{"formula": "Mg3CdSe4", "sg": "R-3m", "xc": "HSEsol", "theoretical direct gap Eg,dir [eV]": 2.268}
{"formula": "BaCaBiH", "sg": "P-6m2", "xc": "HSE", "theoretical direct gap Eg,dir [eV]": 1.085}